| compound | symmetry | system | theory | remark | result |
|---|---|---|---|---|---|
| Co2Fe2N | P4/mmm | P = 5 GPa | optB88-vdW | - | density of states N(E) averaged over approximately EF ± 0.2 eV 1.002 states/eV per atom; spin polarisation near the Fermi level -24.12 %; maximum spin magnetic moment on a single atom 2.216 Bohr magnetons |
| AgNi | R-3m | P = 1.5 GPa | r²SCAN | doubtful | density of states N(E) averaged over approximately EF ± 0.2 eV 0.877 states/eV per atom; spin polarisation near the Fermi level -60.95 % |
| CdAg | Fd-3m | - | PBEsol | - | density of states N(E) averaged over approximately EF ± 0.2 eV 0.251 states/eV per atom; average Fermi velocity 14.84 10⁵ m/s |
| ZnAgPt6 | P4/mmm | under uniaxial strain of +0.5% in the [100] direction | PBEsol | - | density of states N(E) averaged over approximately EF ± 0.2 eV 0.777 states/eV per atom; total energy per atom referenced to zero strain 0.170 meV per atom; uniaxial normal stress (compression negative) 0.678 GPa |
| Re3P2S3 | P-62m | - | PBE | - | density of states N(E) averaged over approximately EF ± 0.2 eV 0.760 states/eV per atom |
| rhombohedral elemental antimony | - | under biaxial strain of -0.75% in the (10-10) plane | PBEsol | doubtful: the k-mesh, or the interpolation on it, may be too coarse | density of states N(E) averaged over approximately EF ± 0.2 eV 0.078 states/eV per atom |
| SnHfO2Se2 | Cmmm | P = 16 GPa | PBE | doubtful | density of states N(E) averaged over approximately EF ± 0.2 eV 0.099 states/eV per atom |
| Ti2S3Te | P3m1 | - | LDA | - | density of states N(E) averaged over approximately EF ± 0.2 eV 0.663 states/eV per atom |
| PdPtSi2 | Pmn21 | under biaxial strain of -3% in the (001) plane | LDA | - | density of states N(E) averaged over approximately EF ± 0.2 eV 0.258 states/eV per atom; total energy per atom referenced to zero strain 23.47 meV per atom; average in-plane stress (σxx + σyy)/2 (tensile > 0) -8.804 GPa |
| Sn2GeSi5 | P3m1 | - | LDA | - | density of states N(E) averaged over approximately EF ± 0.2 eV 0.198 states/eV per atom |
| B1 carborundum | - | - | r²SCAN | - | density of states N(E) averaged over approximately EF ± 0.2 eV 0.111 states/eV per atom; ΔE (vs. Pmma phase) 323.6 meV per atom |
| ZrScInC | P-6m2 | - | LDA | - | density of states N(E) averaged over approximately EF ± 0.2 eV 0.627 states/eV per atom |